r2SCAN-D4/SMD//B3LYP-D4 run on the aqueous cleavage of the Si-N bond of Si(NH2)3-N(SiH3)2 (a cluster model of silicon nitride) by water (helped by HF), 3 further explicit waters, etchant at 1 mol/L, associative path (remark: this method missed its lab check) finished: Gibbs free energy change ΔG from the free reactants to the 6th intermediate (adduct) at 25 °C = -15.8 kJ/mol, Gibbs energy of the seventh transition state relative to the separated reactants (Si-N breaks, 25 °C) = -11.8 kJ/mol, relative free energy of the product complex (PC) at 25 °C, with the sum of the isolated reactants set to zero = -92.3 kJ/mol